[HSE06] TaNiCuSi2 (I-4m2): elastic constant C33 = 297.3 GPa, elastic constant C44 = 90.39 GPa, Poisson's ratio (Voigt–Reuss–Hill average) = 0.331, polycrystalline longitudinal elastic wave velocity v_l = 5.734 km/s, transverse elastic wave velocity in the polycrystal = 2.883 km/s, Debye temperature (elastic) = 409.9 K